formula, case, theory, remark, result
amorphous In-Ga oxide (In:Ga = 1:2), "O atom (bonded to 2 In and 2 Ga; 3.44 Å from the defect) at interstitial H (charge -1; as a hydroxyl; nearest metals Ga at 2.4 Å, In at 2.7 Å, Ga at 2.8 Å, Ga at 3.1 Å and Ga at 3.2 Å)", LAK on r2SCAN geometries, "such values missed their lab check; a learned potential made the glass; metals trap two of the electrons, and in HSE06 such forms are almost never as stable as charge +1; includes a lasting rearrangement of the glass", electric quadrupole coupling constant C_Q of the O-17 nucleus -1.73 MHz
In2O3 in the amorphous state, "O atom (bonded to 3 In; to 4 In without the defect; 3.70 Å from the defect) at interstitial H (charge -1; as a hydroxyl; nearest metals In at 2.5 Å, In at 2.6 Å, In at 2.7 Å, In at 2.9 Å and In at 3.0 Å)", r2SCAN meta-GGA, "such values missed their lab check; a learned potential made the glass; it may ionize in a larger cell; metals trap two of the electrons, and in HSE06 such forms are almost never as stable as charge +1; the sign means little, as η is near 1", electric quadrupole coupling constant C_Q of the O-17 nucleus 3.39 MHz; electric field gradient asymmetry parameter 0.91